Formula & Case & Theory & Remark & Result \\
\hline
amorphous InGaO_x (In/Ga = 3/1) & In atom (neighbours O at 2.06, 2.16, 2.23 and 2.27 Å; H at 1.87 Å; nearest metal In at 3.13 Å; 1.87 Å from the defect) at an O vacancy with one H 2.3 Å away (charge -1; as H on metal; the missing O was bonded to 3 In; the metals nearest to the vacant site are In at 1.3 Å, In at 2.0 Å, In at 2.5 Å, In at 3.7 Å and In at 3.8 Å) & HSE06 on r²SCAN geometries & such values missed their lab check, which had only other elements; a learned potential made the glass; the structure isn't a minimum in HSE06; it may ionize in a larger cell; metals trap two of the electrons, and in HSE06 such forms are almost never as stable as charge +1; the sign means little, as η is near 1 & ¹¹⁵In NMR quadrupolar coupling parameter C_Q 297 MHz; EFG tensor asymmetry 0.89 \\
amorphous In-Ga-Zn oxide (In:Ga:Zn = 2:3:1) & In atom (bonded to 5 O; to 6 O without the defect; 2.50 Å from the defect) at an O vacancy holding one H (charge +1; as H on metal; the missing O was bonded to 2 In and 2 Ga; nearest metals In at 2.1 Å, Ga at 2.2 Å, Ga at 2.4 Å, In at 2.5 Å and Zn at 2.9 Å) & HSE06 on r²SCAN geometries & such values missed their lab check, which had only other elements; a learned potential made the glass & ¹¹⁵In NMR quadrupolar coupling parameter C_Q -271 MHz \\